Task: estimate the r2SCAN+rVV10//rev-vdW-DF2 result for the reaction Al(CH3CH(CH2)CH3)3* + Ni(tmeda)Cl2* → Al(CH3CH(CH2)CH3)3Cl* + Ni(tmeda)Cl* on Al/Ni-terminated NiAl(110) (tmeda: tetramethylethylenediamine) (remark: the same calculation in rev-vdW-DF2 missed its lab check; only an estimate, as no saddle converged).
Answer: activation barrier with respect to the separately adsorbed reactants 0.61 eV

Q: What does r2SCAN on r2SCAN+rVV10 geometries give for a C atom (bonded to 2 H and 2 C; one of 2 alike) of gaseous trimethyl(pyrrolidino)silane (SiMe3(NC4H8)) (single molecule in vacuum)?
A: The atoms-in-molecules (AIM) charge on C in the ground state is 0.02 e and the net Bader charge of the core-ionized carbon atom, core-hole charge included is -1.09 e.

Task: estimate the scalar-relativistic ωB97M-V result for an isolated neutral He–Ar atom pair (state: lowest found, energy reference: free atoms) (remark: the same calculation in r2SCAN missed its lab check on noble gases' repulsion below 80 eV).
Answer: pair potential V(r) at r = 0.25 Å 622.8 eV, pair potential V(r) at r = 0.3 Å 440.0 eV, pair potential V(r) at r = 0.35 Å 317.3 eV, pair potential V(r) at r = 0.4 Å 231.9 eV, pair potential V(r) at r = 0.45 Å 171.8 eV and pair potential V(r) at r = 0.5 Å 129.1 eV

Task: estimate the LAK on r2SCAN geometries result for an H atom (of a hydroxyl; nearest O at 1.001 and 1.71 Å; its O has Ga at 1.96 Å (which has 4 O), In at 2.27 Å (6 O), In at 2.30 Å (6 O)) at interstitial H (charge +1; as a hydroxyl; nearest metals Zn at 2.4 Å, In at 2.6 Å, Ga at 2.6 Å, In at 2.8 Å and In at 3.1 Å) in a-InGaZnO (In:Ga:Zn = 5:1:3) (remark: such values missed their lab check, which had only other elements; a learned potential made the glass).
Answer: C_Q(²H) 0.188 MHz and quadrupolar asymmetry parameter η_Q 0.08

Q: What does r2SCAN+rVV10 with HSE06 band edges give for a Ti substitutional on Mo (Ti(Mo)) in 2H-molybdenum(IV) selenide (Δμ_i = 0 for all elements, relative to the elemental phases) (remark: not checked against measurements)?
A: The formation energy (E_F = E_g/2) is -0.93 eV and the lowest-formation-energy charge state at midgap is -1 e.

Task: estimate the transition-state theory on rev-vdW-DF2//r2SCAN+rVV10 result for the reaction Ru(dmbd)(CO)3 → C9H9O3Ru* + H* (by C-H scission; Ru(dmbd)(CO)3 = tricarbonyl(2,3-dimethylbutadiene)ruthenium) at a full inhibitor layer of pyridine (bound by pyridine → pyridine*; 2.5 per nm²) on bare Ru(0001) (1.57 nm² cell, gas at 10 Pa) (remark: not checked against measurements; assumes that the H is carried off; with estimated vibrations).
Answer: log10 of the net turnover frequency in s⁻¹ at 150 °C, neglecting competing reactions -20.1, log10 of the net turnover frequency in s⁻¹ at 250 °C, neglecting competing reactions -16.8 and log10 of the net turnover frequency in s⁻¹ at 350 °C, neglecting competing reactions -14.5

Task: estimate the PBEsol ΔSCF on r2SCAN+rVV10 geometries result for a surface O atom (bonded to Ga and In, and to Ga of the adsorbate; 0.3 Å below the adsorbate-free surface's top heavy atom) beside intact adsorbed GaCl3 on bare, unpassivated amorphous InGaZnO₄ (adsorbed at an areal density of 0.86/nm²) (remark: its lab check passed, but had no case like this; one small patch, and a learned potential made the glass; partly dissociated, with a bond stretched by over 18%).
Answer: O 1s core-level binding energy (CLBE, from the surface's pre-adsorption vacuum level, aligned to one measured peak) 536.47 eV and ΔBE(O 1s) vs. the substrate peak 0.38 eV

Q: What does r2SCAN+rVV10 give for the etch step ClF3(g) → ClF2 (on 3 Pd) + F (on 3 Pd) (ClF3 breaking its Cl-F bond) on clean (111) surface of palladium (cell area 1.05 nm²) (remark: not checked against measurements; no saddle was found; r2SCAN+rVV10's magnetism here may be an artefact)?
A: The activation barrier relative to the initial state is 0.00 eV.